First-principles data

r2SCAN predicts that Al on C's site in 4H-SiC [P63mc] (4H polytype, hexagonal (h) C site, charge +4, 1 unpaired electron, Al relaxed off the site, like an interstitial beside a vacancy) (remark: rough, as its electronic state depends on the k-points) has a minimum principal value of the onsite force-constant tensor Φii of the aluminum atom of 14.3 eV/Å², an intermediate principal on-site spring constant k_mid of aluminum of 21.5 eV/Å² and an on-site force constant of Al along the stiffest direction of 22.8 eV/Å².